Computed values

When RuN3O3Br [P63mc] is calculated with DFT (PBEsol) (remark: doubtful), the hole mass (harmonic mean over directions) is 2.420 m_e.
When ordered AuAlSe₀.₅S₁.₅ [#5] is calculated with AK13, the hole mass (harmonic mean over directions) is 0.807 m_e.
When Ca4Bi2O [I4/mmm] is calculated with GLLB-SC, the hole mass (harmonic mean over directions) is 0.253 m_e.
We ran DFT (r2SCAN) on ordered Sc₀.₂Al₀.₈N [#71] (-1.2% equibiaxial strain in (001)) and found that its hole mass (harmonic mean over directions) is 0.512 m_e, its median energy of the optical transitions is 9.207 eV, its energy relative to the unstrained cell is 5.434 meV/atom and its mean in-plane stress, positive in tension is -7.952 GPa.
We ran DFT (r2SCAN) on ordered TiGe₀.₅Si₀.₅O₄ [#82] (remark: doubtful) and found that its hole mass (harmonic mean over directions) is 1.669 m_e.
We ran DFT (r2SCAN) on BaCaMnO₄ [#107] (uniaxial [001] strain of +1.5%, laterally clamped) (remark: doubtful) and found that its hole mass (harmonic mean over directions) is 1.392 m_e.
When RbMgCrBr₆ [#149] is calculated with hybrid DFT (HSE06) (remark: doubtful), the hole mass (harmonic mean over directions) is 1.169 m_e.
When PbBi2S4 [R-3m] is calculated with r2SCAN+rVV10, the hole mass (harmonic mean over directions) is 0.661 m_e, the shear modulus (Hill average) is 23.25 GPa, the Young's modulus (Hill average) is 58.18 GPa, the elastic constant C11 is 94.64 GPa and the elastic constant C12 is 27.90 GPa.
We ran DFT (r2SCAN) on trirutile MgTa₂O₆ (+3% uniaxial strain parallel to [110]) and found that its hole mass (harmonic mean over directions) is 2.194 m_e, its energy relative to the unstrained cell is 11.31 meV/atom and its uniaxial stress, positive in tension is 10.35 GPa.
When RbZnAs [#194] is calculated with DFT (PBEsol) (remark: doubtful: the gap is so narrow that the bands may be inverted), the hole mass (harmonic mean over directions) is 0.065 m_e.
When Mg₅Hg₂Se₇ [#160] is calculated with PBEsol+D3, the hole mass (harmonic mean over directions) is 0.263 m_e.
We ran mTASK on SiI₃At [#31] (under 4 GPa) and found that its hole mass (harmonic mean over directions) is 0.716 m_e.
When C6F4Br2 [P21/c] (on the lattice of C6F4I2) is calculated with r2SCAN+D3(BJ), the hole mass (harmonic mean over directions) is 2.905 m_e.
We ran DFT (r2SCAN) on Sr₂Ca₂Sb₂S [#139] and found that its hole mass (harmonic mean over directions) is 0.405 m_e.
When Al₂STe₂ [#44] is calculated with DFT (PBEsol), the hole mass (harmonic mean over directions) is 0.496 m_e, the shear modulus (Hill average) is 16.79 GPa, the Young's modulus (Hill average) is 41.08 GPa, the Poisson's ratio (Hill average) is 0.223 and the longitudinal speed of sound in a polycrystal is 3.441 km/s.
When palmierite-type Ba₃Nb₂O₈ [#166] (+0.5% equibiaxial strain in (0001)) is calculated with revTPSS (remark: doubtful), the hole mass (harmonic mean over directions) is 3.287 m_e.
We ran DFT (r2SCAN) on Ag2Co2TiSe6 [P-31m] (remark: doubtful: the gap is so narrow that the bands may be inverted) and found that its hole mass (harmonic mean over directions) is 0.366 m_e.
We ran DFT (LDA) on CsIF [#139] and found that its hole mass (harmonic mean over directions) is 1.198 m_e.
We ran rVV10 on C₄H₆O₂ [#14] (under 1.5 GPa) and found that its hole mass (harmonic mean over directions) is 3.579 m_e.
We ran MS-PBEl on BaSrAg2P2 [P-3m1] (remark: doubtful: the gap is so narrow that the bands may be inverted) and found that its hole mass (harmonic mean over directions) is 0.093 m_e.
We ran DFT (PBEsol) on Na₃NbSe₂Te₂ [#42] and found that its hole mass (harmonic mean over directions) is 0.432 m_e.
When Ba2Si3O8 [P21] (+0.75% biaxial strain in the (001) plane) is calculated with PBEsol+D3(BJ) (remark: doubtful), the hole mass (harmonic mean over directions) is 4.342 m_e.
When CH₃BrClF [#62] is calculated with r2SCAN+D3(BJ), the hole mass (harmonic mean over directions) is 1.749 m_e.
We ran rev-vdW-DF2 on AgCN [#160] (-1% equibiaxial strain in (112̄0)) and found that its hole mass (harmonic mean over directions) is 1.463 m_e, its energy relative to the unstrained cell is 2.645 meV/atom and its mean in-plane stress, positive in tension is -2.267 GPa.